Simulation summary

ZnCd2WN4 (Pc, no. 7) by GGA-PBE => harmonic average of the effective mass of holes over crystal directions 1.319 m0
Ag6AlPb (Pmm2, no. 25) by GGA-PBEsol => density of electronic states g(E) within roughly 0.2 eV on either side of the Fermi level 0.275 states/eV per atom
TaNiSi (F-43m, no. 216) by GGA-PBEsol => volume 14.7 A^3/atom
Mg3ZnO4 (Pmmm) by GGA-PBE => volume 9.7 A^3/atom
NbMoS3 (P21/m, no. 11), +2.25% shear strain between [001] and [010] by PET-OMAD-S (machine-learned potential) => total energy per atom referenced to zero strain 1.271 meV atom⁻¹, shear stress 1.155 GPa
CoNi4Cu5 (P-6m2, no. 187) by PET-OMat-S (machine-learned potential) => wavenumber of the lowest-lying optical phonon at the Brillouin zone centre (negative if imaginary) 37.53 cm⁻¹
Co8Si3Ge (Pm, no. 6), +1% biaxial strain in the (001) plane by MACE-MPA-0 (machine-learned potential) => total energy per atom referenced to zero strain 2.247 meV atom⁻¹, mean in-plane stress (negative in compression) 3.230 GPa
InBi (F-43m, no. 216), -2.4% biaxial strain in the (110) plane, other dimensions held by r2SCAN meta-GGA (remark: doubtful) => density of electronic states g(E) within roughly 0.2 eV on either side of the Fermi level 0.049 states/eV per atom
Zn2HfSiO6 (R3, no. 146) by MACE-MPA-0 (machine-learned potential) => K0 127 GPa
Hf3TiS8, sheet, on the lattice of Hf3TiSe8 by GGA-PBEsol => CBM depth below vacuum 5.60 eV
VPBr, 2D form by GGA-PBEsol => magnetization M 0.11 Bohr magnetons per atom
GeSSe, 2D form, -0.8% biaxial strain in its plane by GGA-PBEsol => average distance from each atom to its closest neighbor 2.454 Å, height difference Δz between the highest and lowest atoms 2.924 Å, shortest S–X distance (X in the first shell) 2.420 Å, longest S bond length in the first coordination shell 2.420 Å